Calculated properties

Calculations on dissociative electron attachment to gas-phase MoH₂F₃ yielding H⁻ and MoHF₃ with r²SCAN-D4//ωB97X-D3(BJ) (remark: not checked against measurements) yield a reaction threshold energy from thermochemistry at 0 K of 1.12 eV.

Calculations on (cyclopentadienyl)tris(dimethylamido)hafnium adsorbed on a full inhibitor layer of iodoethane (bound by EtI → C2H4* + I* + ½ H2; 2.7 per nm²), less one molecule per cell, on clean (110) facet of W (supercell area of 1.48 nm²) with r²SCAN+rVV10 (remark: not checked against measurements; the inhibitors move aside, over an unknown barrier; the reference layer relaxed to a lower form) yield a ΔE_ads for the molecularly adsorbed state (negative = stable) of -1.33 eV.

With HSE06 ΔSCF on r²SCAN+rVV10 geometries, we obtain for a surface O atom (bonded to Si, and to Mo of the adsorbate; 0.3 Å below the adsorbate-free surface's top heavy atom) beside the adsorbed product of the step O-MoCl4* + MeOH → O-MoCl3(OMe)* + HCl (earlier: MoCl5 binds at O-H and loses Cl as HCl) on hydroxylated α-cristobalite SiO₂(101) (single silanols, 4.9 OH/nm²) (adsorption density 0.61 nm⁻²) (remark: its lab check passed, but had no case like this; the product may have lower forms) a binding energy E_b of the oxygen 1s level with respect to the vacuum level of the surface without adsorbates (calibrated to one measured line) of 537.38 eV and an E_B(O 1s) − E_B(substrate O 1s) of -0.57 eV.

Calculations on δ-YH2 (Fm-3m) (r2SCAN structure) with HSE06 yield a v_F (Fermi-surface average) of 7.96 ×10⁵ m/s.